Simulation summary

| Formula | Space group | Case | Method | C44 [GPa] | Hill-averaged Poisson ratio | Aggregate compressional wave velocity VP [km/s] | Speed of sound (shear waves, polycrystal) [km/s] | Elastic-constant Debye temperature TD [K] |
|---|---|---|---|---|---|---|---|---|
| titanium iridium copper silicide (Ti2Ir3CuSi4) | P-4m2, no. 115 | lattice fixed to that of Zr2Ir3CuSi4 | PET-OMat-S (machine-learned potential) | 23.33 | 0.432 | 4.457 | 1.545 | 208.4 |